Simulation summary

crystal & symmetry & case & theory & remark & result \\
\hline
NiCuF6 (nickel copper fluoride) & R-3, No. 148 & (11-20) facet, 9.7-Å-thick slab & r2SCAN & doubtful & magnetic moment 0.25 μB per atom \\
Cu2CdSnSe2Te2 & Fmm2 & Zn substituting for Cu, 1 in 8 & PBEsol & - & D(E) averaged from about 0.4 eV below to about 0.4 eV above EF 0.215 states/eV per atom \\
Sc5SiSe4 & I4/m & (100) surface, 12.8 Å film & r2SCAN & - & average distance from each atom to its closest neighbor 2.631 Å; slab thickness d between the centres of the outermost atoms 12.43 Å; minimum interatomic distance 2.549 Å \\
Pb2Cd2S3Te & Pm & Ga substituting for Pb (4-fold site), 1 in 8 & r2SCAN & - & a-axis lattice constant 7.226 Å; lattice parameter b 4.280 Å; c 7.653 Å; mean distance between the dopant and its 4 nearest neighbours 2.441 Å; relative change in mean atomic volume -2.537 % \\